First-principles data

crystal, space group, functional, theoretical energy gap [eV]
FeNiGeSi, P21, PBEsol, 0.00
O6 Si1 Sn1 Zn2, "R3, No. 146", HSE06@PBE, 4.03